DFT results

gas-phase reaction AlHF2 → AlF2 + H by CCSD(T)//PBE0-D3(BJ) (remark: not checked against measurements) -> bond strength as the dissociation enthalpy at T = 298 K 360.9 kJ/mol
penetration of atomic nitrogen into the silicon-terminated (011) surface of IrSi, axes b < a < c, 1.3 N atoms/nm², from its most stable site on the surface to that up to 2.15 Å deep by BEEF-vdW on rescaled rev-vdW-DF2 geometries (remark: not checked against measurements; a whole plane shifted sideways, so it may depend on the slab's size) -> overall activation energy (no ZPE) 2.02 eV
WF6 on wurtzite-type ZnO(10-10) bearing 3.0 singly coordinated OH, 3.0 bridging OH and 3.0 molecular H2O per nm², coverage 0.75 per nm², intact by r2SCAN+rVV10 (remark: a bond of the surface opens) -> Q_Bader(adsorbate), net -0.67 e, vacuum level shift upon adsorption 1.31 eV
wurtzite Al0.67Sc0.33N with Hf on 2.08% of the cation sites and C on 2.08% of the anion sites, stress-free, one quasi-random Al31Sc16HfCN47 cell, single domain by r2SCAN+rVV10 (remark: not checked against measurements) -> piezoelectric stress constant e33 2.76 C/m2, piezoelectric stress constant e31 -0.76 C/m2, piezoelectric stress constant e15 -0.21 C/m2, piezoelectric modulus e31,f of a laterally clamped film -2.64 C/m2